First-principles data

- rhombohedral Sr4N2HBr (R-3m), C replacing N, 1 in 8: SevenNet-0 (machine-learned potential) substitution energy 3.12 eV
- tetragonal Hf3Si2 (P4/mbm), Au replacing Hf (4-fold site), 1 in 24: GGA-PBEsol substitution energy 0.78 eV